DFT results

## polar orthorhombic (Pca21) Hf0.5Zr0.5O2 with Gd on 12.5% of the cation sites and F on 6.25% of the anion sites, stress-free, one quasi-random Hf14Zr14Gd4O60F4 cell, uniform polarization reversal with the polar and spacer layers swapping roles
r²SCAN+rVV10 results
remark: this method missed its lab check; real films switch at far lower fields
intrinsic switching field from the maximum slope of the energy path, forward: 13.8 MV/cm
intrinsic coercive field from max. dE/dP along the path, backward switching: 7.3 MV/cm